Calculated properties

Formula & Case & Functional & Remark & Axial ⁹¹Zr hyperfine coupling b (A∥ = a + 2b) [MHz] \\
\hline
monoclinic ZrO$_{2}$ & complex of substitutional La on the Zr site and substitutional Sc on the Zr site (LaZr–ScZr), charge -1, spin 1/2, about C1 symmetry, nucleus: Zr with 7 O at 2.02 to 2.37 Å, 2.09 Å from the atom with the most spin & hybrid DFT (HSE06) & this charge is never the stable one; the isotropic part lacks core polarization & -0.65 \\